DFT results

Compound  Case  Method  d_min(Au–O), q = 0 [angstrom]  Au off-site displacement, q = 0 [angstrom]  d_min(Au–O), q = -1 [angstrom]  Au off-site displacement, q = -1 [angstrom]
magnesium aluminium oxide spinel  gold replacing magnesium  DD-RSH-CAM  1.99  0.29  2.15  0.01